| compound | space group | case | method | remark | result |
|---|---|---|---|---|---|
| TiMo₃Si₂C₆ | P3m1 | B-on-C substitution (site 5 of 6), 1 in 24 | r2SCAN+SOC | doubtful: the cells may differ in a second way, such as a distortion that only some of them made, so their differences needn't come from the stated change | substitution energy 0.57 eV |
| Ru₂NiAgAl₆ | Amm2 | neutral Ni-on-Ru antisite defect (next to 9 Al, 1 Ni and 4 Ru), 30-atom cell | r2SCAN meta-GGA | - | mean outward shift of the defect site's first shell of neighbours -0.011 Å; largest shift of a host atom 0.090 Å |